Computed values

## HfTiZr2O2 (Pm)
PBEsol+U results
remark: doubtful: it includes the strain energy of another functional's geometry
excess enthalpy over a mechanical mixture of P3m1 HfZrO and P3m1 TiZrO: 1.194 meV/atom